Task: estimate the LDA (VWN) result for Au2Sn3Pb (space group Pn-3m, #224) (remark: doubtful).
Answer: DOS near E_F (about ±0.4 eV) 0.584 states/eV per atom

Q: What does AM05 give for SrCu4Sn2 (space group I4/mcm, #140) (+1.2% biaxial strain in the (001) plane)?
A: The DOS near E_F (about ±0.4 eV) is 0.299 states/eV per atom.

Task: estimate the mBEEF result for Nb3VAs4Te4 (space group C2).
Answer: DOS near E_F (about ±0.4 eV) 0.446 states/eV per atom, electron spin polarization in an energy window around E_F 23.29 % and maximum local spin moment 2.156 Bohr magnetons

Task: estimate the HSE06+D3(BJ) result for NbMo3Se6Te2 (space group P3m1, #156) (+1.6% biaxial strain in the (0001) plane, other dimensions held) (remark: doubtful: the average over energy may be far from the value at the Fermi level itself, and can even change the other way).
Answer: DOS near E_F (about ±0.4 eV) 0.192 states/eV per atom

Task: estimate the rev-vdW-DF2 result for HfTi2PdNi3P4 (space group Pm, #6) (at 8 GPa).
Answer: DOS near E_F (about ±0.4 eV) 0.360 states/eV per atom

Task: estimate the r2SCAN result for Pt3Ni2Al (space group Cmmm, #65).
Answer: DOS near E_F (about ±0.4 eV) 0.811 states/eV per atom, electron spin polarization in an energy window around E_F -59.13 % and maximum local spin moment 0.966 Bohr magnetons

Q: What does AM05 give for Pt5Al6 (space group Immm, #71)?
A: The DOS near E_F (about ±0.4 eV) is 0.312 states/eV per atom.

Q: What does r2SCAN give for Mn3Co2PtNi2 (space group Fmm2, #42) (+2.4% biaxial strain in the (001) plane) (remark: doubtful: it relaxed to a cell whose proportions differ from the given one's by over 8%)?
A: The DOS near E_F (about ±0.4 eV) is 0.636 states/eV per atom, the maximum local spin moment is 3.861 Bohr magnetons, the energy difference ΔE with respect to the unstrained lattice is 9.534 meV per atom and the average in-plane normal stress (+ tensile, − compressive) is 4.717 GPa.

Task: estimate the LDA (VWN) result for Ta4Nb7 (space group P-1, #2).
Answer: DOS near E_F (about ±0.4 eV) 1.433 states/eV per atom

Task: estimate the PBEsol result for Mn3Zn11 (space group Immm, #71) (-3% biaxial strain in the (001) plane).
Answer: DOS near E_F (about ±0.4 eV) 0.510 states/eV per atom, electron spin polarization in an energy window around E_F -25.09 %, maximum local spin moment 3.120 Bohr magnetons and average in-plane normal stress (+ tensile, − compressive) -6.866 GPa

Task: estimate the r2SCAN result for Ba7Bi3N2 (space group I4/mmm, #139).
Answer: DOS near E_F (about ±0.4 eV) 0.642 states/eV per atom

Q: What does LDA give for In5GaNAs5 (space group Cm, #8)?
A: The DOS near E_F (about ±0.4 eV) is 0.135 states/eV per atom.